Q: What does optB86b-vdW give for Sn2Ge6TeSSe6 (space group Cm) (remark: doubtful: it includes the strain energy of another functional's geometry)?
A: The energy of mixing ΔE_mix (reference states: SnGe3SSe3 and SnGe3TeSe3, both in space group Pm) is 6.966 meV atom⁻¹.